Simulation summary

The band of the antisymmetric Al-O stretch of OH bonded to Al (mixed with the bend of OH bonded to Si; one mode per cell) at the reacting site before the step Al-O-H* + Hf(NMe2)4 → Al-O-Hf(NMe2)3* + HNMe2 (earlier: AlMe3 monomer binds at O-H and loses Me as CH4, then H2O replaces the grafted group's Me with OH, releasing CH4 (twice)) on α-cristobalite SiO2(101) with 4.9 single silanols per nm² (1.6 nm² cell) was studied in PBEsol, where its mean bond distance of the stretching bonds equals 1.731 Å. Within r2SCAN-D4//ωB97X-D3(BJ), the gas-phase protolysis WH2Cp2 + (CH3)3CNH2 → WH((CH3)3CNH)Cp2 + H2 (remark: the same calculation in ωB97M-V missed its lab check on transition metals' reaction enthalpies) is found to have a heat of reaction ΔH at 298 K of 50.8 kJ mol⁻¹. Within r2SCAN, an O atom (bonded to 2 In and 2 Zn at 1.96 to 2.35 Å) in amorphous In-Ga-Zn oxide (In:Ga:Zn = 5:1:6) (defect-free, quenched sample 5) (remark: such values missed their lab check; a learned potential made the glass) is found to have a C_Q (e²qQ/h) of ¹⁷O of 2.50 MHz and an electric field gradient asymmetry parameter of 0.55. An O atom (bonded to 2 Ga at 1.88 to 1.89 Å and 1 Zn at 1.94 Å; 3.2 Å from the defect's centre; 1.1 Å into the amorphous InGaZnO4 from the interface) at an O vacancy with added S (charge 0; 0.3 Å into the amorphous Al2O3 from the interface) in a stack of a-Al2O3/a-InGaZnO4 stack was studied in HSE06 (remark: one small model of the interface; includes a wider rearrangement of the stack), where its q_O (IAO, ground state) equals -0.94 e. interstitial O near the interface of amorphous ZrO2 on amorphous Al2O3 (5.3 Å into the amorphous ZrO2 from interface 1, bonded to 3 Zr at charge +2, bonded to 3 Zr at charge -2, Fermi level at the VBM of amorphous ZrO2, against O2 molecules) was studied in r2SCAN (remark: one site in one model; not checked against measurements), where its formation energy (q = 0) equals 0.18 eV. Within LC-ωPBE-D3(BJ)/SMD//B3LYP-D4, Si-H bond scission in SiH2(SiH3)-H by F⁻ and NH4⁺ in aqueous solution (model of silicon) (associative reaction path, 1 M etchant as a preformed complex, 3 added explicit waters) (remark: this method missed its lab check) is found to have a ΔG_RC relative to isolated reactants (T = 25 °C) of 29.2 kJ mol⁻¹, a first transition-state free energy referenced to the reactants at infinite separation (silicon–fluorine bond formation, 25 °C) of 67.0 kJ mol⁻¹, a Gibbs free energy of the intermediate (adduct) relative to the separated reactants at 25 °C of 65.6 kJ mol⁻¹, a Gibbs free energy of TS2 (Si–H bond cleavage with H transfer) relative to the separated reactants at 25 °C of 97.4 kJ mol⁻¹ and a Gibbs free energy change from the separated reactants to the product complex at 25 °C of -12.5 kJ mol⁻¹. Within optB88-vdW on rev-vdW-DF2 geometries, an ordered monolayer of the thiol C18H38S (R-SH → RS* + H*, R = octadecyl, H* on a surface anion) on bare hexagonal La2O3(0001) (2.99 molecules per nm², 2 per cell) (remark: not checked against measurements; includes a rearrangement of the surface) is found to have an energy change per molecule on reaction of the gas with the uncoated surface (negative if energy is released) of -3.15 eV. The etch reaction LaF3(s) + 2 Htfac(g) → LaF(tfac)2(g) + 2 HF(g) (tfac = trifluoroacetylacetonate) of LaF3 in its bulk form (P-3c1) was studied in RPBE//r2SCAN+rVV10 (remark: only r2SCAN+rVV10 has a lab check's verdict), where its net reaction energy per atom removed equals 2.08 eV.